DFT results

Cr1 O2 Rb1 in R-3m was studied in DFT-PBE, where its E_f equals -1.6 eV atom⁻¹.
Within r2SCAN+rVV10, Cd3 Ga1 Sb3 in Cm is found to have an E_f of 0.0 eV atom⁻¹.
Within DFT-PBE, Sr2BeAs2 in Ibam is found to have an E_f of -0.9 eV atom⁻¹.
C2 Li2 Mg1 O6 in C2/m was studied in DFT-HSE06, where its E_f equals -2.0 eV atom⁻¹.
Br4 Fe2 O1 in C2/m was studied in r2SCAN+U+rVV10, where its E_f equals -0.8 eV atom⁻¹.
K3 N4 Na1 O12 in R-3 was studied in r2SCANh, where its E_f equals -1.0 eV atom⁻¹.
Li1 Na1 O3 Si1 in Pna21 was studied in DFT-r2SCAN, where its E_f equals -2.6 eV atom⁻¹.
Rb3LuBr6 in R3 was studied in r2SCAN0, where its E_f equals -2.1 eV atom⁻¹.
Cd3 Mg12 Ru4 Sm5 in Cmmm was studied in DFT-r2SCAN, where its E_f equals -0.1 eV atom⁻¹.
MnF2 in I4/m was studied in r2SCAN+U, where its E_f equals -2.9 eV atom⁻¹. In experiments on MnF2 (P42/mnm), the formation enthalpy is -190 kcal/mol (298 K).
Within DFT-r2SCAN, NbRhSb in F-43m is found to have an E_f of -0.4 eV atom⁻¹.
Gd2ZnTiO6 in P21/c was studied in DFT-r2SCAN, where its E_f equals -3.2 eV atom⁻¹.